DFT results

Compound; Symmetry; Method; Tuned share of exact exchange at short range [%]; Spread of the Wannier function that it's tuned on [Å²]
CsCuZrSe₃; #63; an optimally tuned hybrid (PBE-based); 31.6; 2.78
ordered Mg₀.₅Zn₀.₅S; #33; an optimally tuned hybrid (PBE-based); 37.3; 2.06
RbMgAs; #129; an optimally tuned hybrid (PBE-based); 31.7; 3.32
ScH2I; P21/c; an optimally tuned hybrid (PBE-based); 41.6; 2.48
Sc₂HfPt₃SnSb₂; #119; an optimally tuned hybrid (PBE-based); 16.4; 5.35
RbAlTiO₄; #11; an optimally tuned hybrid (PBE-based); 26.3; 1.26
OsSi₂P₄; #1; an optimally tuned hybrid (PBE-based); 9.6; 2.48
ordered Ba₀.₅Ca₀.₅Te; #166; an optimally tuned hybrid (PBE-based); 40.8; 3.20
MgBe3Po2Te2; Pmm2; an optimally tuned hybrid (PBE-based); 42.0; 3.11
BaCu₂GeSe₂S₂; #152; an optimally tuned hybrid (PBE-based); 33.3; 2.61
Ba₃Ge₂Si₂Te; #121; an optimally tuned hybrid (PBE-based); 28.6; 6.04
Sr₁₀V₆O₂₅; #174; an optimally tuned hybrid (PBE-based); 27.3; 1.93